Computed values

Al2 Cu2 S1 Se1 Te2 (C2) | DFT (LDA) | ΔH$_{f}$: -0.50 eV atom⁻¹
Sc1 Zr3 (P4/mmm), using the YZr$_{3}$ cell parameters | WC | near-Fermi-level density of states (DOS, window half-width ≈ 0.2 eV): 1.595 states/eV per atom | average v$_{F}$: 2.116 10⁵ m/s
Cd2 Hg1 Mg1 Se4 (P3m1) | DFT-PBEsol (remark: without LO-TO splitting) | highest optical phonon frequency at Γ: 282 cm-1
Cu1 Ni1 Ta1 (P6$_{3}$/mmc) | PET-OMat-S (machine-learned potential) | ΔH$_{f}$: -0.06 eV atom⁻¹
As1 B1 (P6$_{3}$/mmc) | DFT (r2SCAN) | theoretical density: 5.718 g cm⁻³ | nearest-neighbor distance averaged over all atoms: 2.318 angstrom | length of lattice vector a: 3.252 angstrom | unit-cell edge length c: 5.436 angstrom | min. NN distance for B: 2.318 angstrom [measured: As1 B1 (F-43m): density = 5.22 g/cm³]
In2ZrF6 (P-3m1) | r²SCANh | computed E$_{g}$: 3.95 eV
macedonite (PbTiO$_{3}$), [001]–[100] shear strain: +1.5% | DFT (LDA) | computed E$_{g}$: 1.77 eV
Ge2 Pb1 (P$\bar{3}$m1) | DFT (r2SCAN) | ΔH$_{f}$: 0.19 eV atom⁻¹
O6 Pd1 Sr2 Zr1 (Fm$\bar{3}$m) | LC-ωPBE | compression modulus: 192 GPa
Ga3 Mg1 (P4/mmm) | rSCAN | near-Fermi-level density of states (DOS, window half-width ≈ 0.2 eV): 0.326 states/eV per atom | average v$_{F}$: 13.27 10⁵ m/s
Ge1 S2 Sb2 Te2 (R3m) | r²SCAN+rVV10 | theoretical density: 5.562 g cm⁻³ | nearest-neighbor distance averaged over all atoms: 2.809 angstrom | length of lattice vector a: 4.048 angstrom | unit-cell edge length c: 40.10 angstrom | average nearest-neighbor distance at the 6-coordinate Sb site: 2.863 angstrom
Zn2Si (Fm-3m), -2% biaxial strain in the (001) plane | PET-MAD-S 1.6 (machine-learned potential) | frequency of the lowest Γ-point optical mode (negative values denote imaginary frequencies): 120.7 cm-1
CdSiP2 (I-42d), +3.6% uniaxial strain along [110], other dimensions held | DFT (r2SCAN) | E(ε) − E(0): 11.89 meV/atom | σ (uniaxial, tension positive): 4.801 GPa
Cd1 F4 Rb2 (I4/mmm) | DFT (LDA) | electron band mass: 0.48 m₀
C1 Mo1 N1 Nb1 (P$\bar{6}$m2) | MN15-L | near-Fermi-level density of states (DOS, window half-width ≈ 0.2 eV): 0.302 states/eV per atom
Mo2 S1 Te5 W1 (Cm) | BEEF-vdW | cell volume per atom: 26.2 Å³/atom